DFT results

compound & space group & case & functional & atomic volume [Å³ per atom] \\
\hline
GaIn$_3$Se$_3$Te & No. 6 & -0.75% (001) biaxial strain & PET-MAD-S 1.6+D3(BJ) (machine-learned potential) & 29 \\